According to DFT (r2SCAN), HfO2 with a crystalline Ta3AlN4 overlayer, interfacial oxygen 4.5 nm⁻² (remark: a learned potential made the glass) has a workfunction of the detached gate metal of 6.085 eV.

According to r²SCAN+rVV10 with HSE06 band edges, HfB2(11-20) (P6/mmm) deposited on CaGe2O5(100) (P-1) (remark: this method failed a lab check: a barrier's change between two metals on one substrate) has an electron Schottky barrier of 1.04 eV and a hole Schottky barrier of 3.63 eV.

According to DFT (r2SCAN), Mo2C on InAlP2(110) has an interface energy E_int of 1.56 J m⁻².

At the r²SCAN with HSE06 band edges level, Al2O3 with a Tl3Ti overlayer (remark: a learned potential made the glass; doubtful) shows a hole Schottky barrier of 4.468 eV.

According to DFT (r2SCAN), HfO2 with a crystalline MoScN2 overlayer, interfacial oxygen 7 nm⁻² (remark: a learned potential made the glass; this method failed its lab check) has an effective workfunction Φ_eff of 4.118 eV.

According to DFT (r2SCAN), Hf in place of Si at the interface of SiO2 on 4H-SiC(0001) (0.58×10¹⁴ per cm²) (remark: a nearly equal site gives another shift; an idealized interface; this method failed its lab check) has a segregation energy E_seg referenced to 4H-SiC bulk (negative = favors interface) of -3.24 eV.

At the r²SCAN+rVV10 level, Bi4Si3O12(100) (I-43d) covered by BeO(11-20) (P63mc) shows a work of separation (WoS) of 0.69 J m⁻², a smallest cross-interface atomic separation of 1.58 Å and an interface dipole (ID) of 0.43 eV.

According to r²SCAN with HSE06 band edges, TaPt3 on AlGaN2(0001) (remark: this method failed its lab check) has an electron Schottky barrier of 1.80 eV and a hole Schottky barrier of 2.38 eV.

According to HSE06+SOC, the junction between Ga0.3125Al0.6875Sb and In0.125Al0.6875Ga0.1875Sb on a (001) GaSb substrate has an Ec(second layer) - Ec(first layer) of -0.027 eV, an Ev(first layer) - Ev(second layer) of -0.043 eV, a calculated Eg(first layer) of 1.335 eV and a calculated Eg(second layer) of 1.266 eV.

At the r²SCAN+rVV10 level, SrS(100) (Fm-3m) covered by SrCaGe(100) (Pnma) shows a work of separation (WoS) of 0.66 J m⁻², a smallest cross-interface atomic separation of 2.79 Å and an interface dipole (ID) of 0.24 eV.

At the r²SCAN+rVV10 level, CaSnF6(01-12) (R-3) covered by Pt2Si(100) (I4/mmm) (remark: this method failed a lab check: work of separation) shows a work of separation (WoS) of 0.38 J m⁻².

At the HSE06+SOC level, the junction between Ga0.5Al0.5P and In0.1875Al0.625Ga0.1875P on a (001) AlP substrate shows an Ec(second layer) - Ec(first layer) of -0.100 eV, an Ev(first layer) - Ev(second layer) of 0.010 eV, a calculated Eg(first layer) of 2.211 eV and a calculated Eg(second layer) of 2.120 eV.

According to DFT (r2SCAN), amorphous Al0.5Si0.5O1.27N0.32 on InAlAs2 (remark: a learned potential made the glass; this method failed its lab check) has a density of the insulating layer of 2.522 g cm⁻³ and an ε∞ of the gate dielectric of 2.599.

According to r²SCAN+rVV10, the interface between In(101) and BaO-terminated cubic perovskite-type BaSnO3(001) (remark: this method failed a lab check: a work of adhesion's change between two substrates) has an interfacial cleavage energy of 0.74 J m⁻², an adhesion energy Wad (capped at twice the metal's surface energy) of 0.74 J m⁻² and a Young contact angle θY of 64 deg.

According to r²SCAN+rVV10, Cs2P3(111) (Fmmm) covered by Ru(10-10) (P63/mmc) (remark: this method failed a lab check: work of separation) has a work of separation (WoS) of 1.66 J m⁻².

At the DFT (r2SCAN) level, Co impurity at the Ni site of the NiGe(001)/Ge(001) heterointerface (1.03×10¹⁴ per cm²) (remark: the contact is strongly strained; an idealized interface; this method failed its lab check) shows an impurity segregation energy (interface minus bulk NiGe) of -0.07 eV.

At the r²SCAN with HSE06 band edges level, the TaN/ZnTe(001) interface (remark: this method failed a lab check: a barrier's change between two contacts on one III–V crystal; this method failed a lab check: a barrier's change between two nitrides or other such compounds on Si or Ge) shows an electron Schottky barrier of 1.37 eV and a hole Schottky barrier of 0.59 eV.

At the DFT (r2SCAN) level, the OsB2/diamond(001) interface shows an interface energy E_int of 4.22 J m⁻².

According to r²SCAN+rVV10, AgScO2(0001) (R-3m) covered by VNi3(101) (I4/mmm) (remark: this method failed a lab check: work of separation) has a work of separation (WoS) of 3.43 J m⁻².

According to r²SCAN+rVV10 with HSE06 band edges, a Ti(10-11) contact to 1L-PtTe2 (remark: the sheet didn't stay whole; this method failed a lab check: a barrier's change between two contacts, against spectra) has an electron Schottky barrier of 1.142 eV and a hole Schottky barrier of -0.491 eV.

At the r²SCAN+rVV10 with HSE06 band edges level, Ti5Al2C3(0001) (R-3m) deposited on CdS(10-10) (P63mc) (remark: this method failed a lab check: a barrier's change between two metals on one substrate) shows an electron Schottky barrier of 0.58 eV and a hole Schottky barrier of 1.61 eV.

According to r²SCAN+rVV10, Sn(100) on Si-ended CoSi(111) (FeSi structure) has an interfacial cleavage energy of 2.13 J m⁻², an adhesion energy Wad (capped at twice the metal's surface energy) of 1.19 J m⁻², a Young contact angle θY of 0 deg and an interfacial spacing d of 1.66 Å.

According to DFT (r2SCAN), Zn3Ti on amorphous HfO2 (remark: a learned potential made the glass; this method failed a lab check: effective work function on HfO₂) has an effective workfunction Φ_eff of 3.722 eV.

At the HSE06+SOC level, the junction between Al0.375Ga0.625P0.625Sb0.375 and In0.1875Al0.75Ga0.0625As on a (001) GaAs0.625Sb0.375 substrate shows an Ec(second layer) - Ec(first layer) of 0.088 eV, an Ev(first layer) - Ev(second layer) of 0.441 eV, a calculated Eg(first layer) of 1.288 eV and a calculated Eg(second layer) of 1.818 eV.